crystal  space group  method  remark  result
LiSiON  Pca21  r²SCAN  signs depend on the cell's orientation  linear electro-optic coefficient r13 -0.22 pm/V; linear electro-optic coefficient r51 0.16 pm/V
orthorhombic Ga2AlN3  Imm2, no. 44  r²SCAN  signs depend on the cell's orientation  linear electro-optic coefficient r23 -0.20 pm/V; linear electro-optic coefficient r51 0.18 pm/V; linear electro-optic coefficient r42 -0.17 pm/V; linear electro-optic coefficient r13 0.12 pm/V; linear electro-optic coefficient r33 -0.02 pm/V
monoclinic Mg3SeS2  Cc, no. 9  r²SCAN  signs depend on the cell's orientation  linear electro-optic coefficient r51 0.09 pm/V; linear electro-optic coefficient r42 0.08 pm/V; linear electro-optic coefficient r31 0.00 pm/V; linear electro-optic coefficient r53 0.00 pm/V
trigonal MgAl2O4 (magnesium aluminum oxide)  P3m1, no. 156  r²SCAN  signs depend on the cell's orientation  linear electro-optic coefficient r33 0.11 pm/V; linear electro-optic coefficient r22 -0.09 pm/V; linear electro-optic coefficient r51 -0.08 pm/V; linear electro-optic coefficient r13 -0.03 pm/V
tetragonal Mg2SeS  I-42d, no. 122  r²SCAN  signs depend on the cell's orientation  linear electro-optic coefficient r41 -0.09 pm/V; linear electro-optic coefficient r63 -0.09 pm/V